DFT results

PET-OMat-S (machine-learned potential) predicts that Ag$_4$MoTe$_4$ in #121 has a lowest ω$_{opt}$(Γ) (< 0 if imaginary) of 27.47 cm⁻¹.
PBEsol+D3 gives RbAgC$_2$ in #131 a lowest ω$_{opt}$(Γ) (< 0 if imaginary) of 38.07 cm⁻¹.